Computed values

With r2SCAN+rVV10, we obtain for tetragonal Ti2TaMo2 (I4/mmm, tetragonal) (remark: the crystal is unstable) an energy released on F2 uptake of 10.32 eV per molecule.
With r²SCAN, we obtain for tetragonal Ca3ScAl8 (P-4m2, tetragonal) (remark: the crystal is unstable) an energy released on F2 uptake of 12.85 eV per molecule.